{"compound": "ordered Sc0.75Ga0.25N", "space_group": "P4/mmm", "method": "PET-MAD-S 1.6 (machine-learned potential)", "enthalpy of formation [eV/atom]": -1.69}
{"compound": "LuScSi2O7", "space_group": "C2/m", "system": "C2 order with 67% unlike pairs", "method": "WC", "remark": "doubtful: it includes the strain energy of another functional's geometry", "enthalpy of formation [eV/atom]": -3.21}
{"compound": "Ag2 Br3 Cu1", "space_group": "P-3m1", "method": "PBE+D3(BJ)", "me* [mₑ]": 0.19}
{"compound": "In2AlSb3", "space_group": "P3m1", "method": "PBEsol", "mean atomic volume [Å³ per atom]": 32.8}
{"compound": "Br1 Cu3 I2", "space_group": "Cm", "system": "chemically ordered, Imm2", "method": "PBE", "lattice parameter along the a axis [angstrom]": 7.294, "unit cell dimension b [angstrom]": 12.67, "lattice parameter c [angstrom]": 4.232, "ρ_calc [g/cm³]": 5.468, "mean nearest-neighbour distance [angstrom]": 2.551}
{"compound": "Ni1 O6 Ta2", "space_group": "P-1", "system": "+2% biaxial strain parallel to (001), zero out-of-plane strain", "method": "PBEsol", "mean nearest-neighbour distance [angstrom]": 1.850, "shortest Ta–neighbor distance in the first coordination shell [angstrom]": 1.775, "maximum first-shell bond length around tantalum [angstrom]": 2.299}
{"compound": "RuCoCuAl", "space_group": "F-43m", "method": "r2SCAN", "remark": "doubtful: it includes the strain energy of another functional's geometry", "enthalpy of formation [eV/atom]": -0.07}
{"compound": "Ag1 Al1 Co1", "space_group": "I4mm", "method": "PBE", "Fermi velocity averaged over the Fermi surface [10⁵ m/s]": 4.371}
{"compound": "Nb2 Ru5 Ta2 Ti1", "space_group": "P4/mmm", "system": "+3% biaxial strain parallel to (001), zero out-of-plane strain", "method": "r2SCAN", "mean nearest-neighbour distance [angstrom]": 2.735, "shortest Ru–neighbor distance in the first coordination shell [angstrom]": 2.695, "maximum first-shell bond length around ruthenium [angstrom]": 3.160}
{"compound": "Ba1 O3 Si1", "space_group": "Amm2", "system": "+1% biaxial strain parallel to (001)", "method": "PBEsol", "maximum first-shell bond length around oxygen [angstrom]": 1.771, "strain component in the direction normal to (001) [%]": -0.629}
{"compound": "ordered Ga0.5Al0.5As", "space_group": "Cm", "system": "chemically ordered, R3m", "method": "PET-MAD-S 1.6+D3(BJ) (machine-learned potential)", "ΔE relative to the P1 configuration [meV per atom]": -0.830}
{"compound": "8H-ZnS", "system": "+1.5% uniaxial deformation along [0001]", "method": "SevenNet-0 (machine-learned potential)", "strain energy [meV per atom]": 1.471, "uniaxial stress (+ tensile, − compressive) [GPa]": 1.560}